Calculated properties

crystal	space group	system	theory	remark	surface energy [J/m2]	experiment
Ba$_3$Al$_2$Si$_2$	Immm	(010) face, d$_{slab}$ = 10.2 Å	r2SCAN	doubtful: it includes the strain energy of another functional's geometry	0.76	-
dhcp cobalt	-	(10$\bar{1}$0) face, d$_{slab}$ = 6.5 Å	r2SCAN	doubtful: it includes the strain energy of another functional's geometry	2.44	Co (Fm-3m): mean surface energy 2.282 J/m² (high temperature, near melting point)